Calculations on perovskite BaZrO3 with 2 Sn for Zr in 8 formula units (one quasi-random cell, stress-free, space group P4/mmm, pseudocubic axes a ≤ b ≤ c) with r²SCAN+rVV10 (remark: not checked against measurements; its symmetry isn't settled) yield a lattice constant a of 4.172 Å, a lattice constant b of 4.172 Å, a lattice constant c of 4.185 Å, a volume per formula unit of 72.84 Å³ and a mean bond angle at the anions that join octahedra of 180.0 degrees.
With PBEsol, we obtain for rock-salt ZnO with 1 Be for Zn in 16 formula units (stress-free, space group R3m, pseudocubic axes a ≤ b ≤ c) (remark: not checked against measurements) a lattice constant a of 4.259 Å, a lattice constant b of 4.259 Å, a lattice constant c of 4.259 Å, a volume per formula unit of 19.32 Å³ and a largest deviation of a cell angle from 90° of 0.3 degrees.
With LDA, we obtain for the 8-formula-unit perovskite BaTiO3 cell containing 1 La and 1 Na in place of Ba atoms (lowest-energy configuration found, zero stress, space group Cm, pseudocubic axes with a ≤ b ≤ c) (remark: not checked against measurements) a lattice constant a of 3.909 Å, a lattice constant b of 3.924 Å, a lattice constant c of 3.924 Å, a volume per formula unit of 60.17 Å³, a mean bond angle at the anions that join octahedra of 174.3 degrees and a largest deviation of a cell angle from 90° of 0.1 degrees.
Calculations on GaN, layered hexagonal, buckling suppressed by constraint, cation-site dopants Be (16.7%) and Hf (16.7%) (fully relaxed, single Ga32Be8Hf8N48 SQS) with r²SCAN+rVV10 (remark: not checked against measurements) yield a lattice constant a of 3.297 Å and a lattice constant c of 4.739 Å.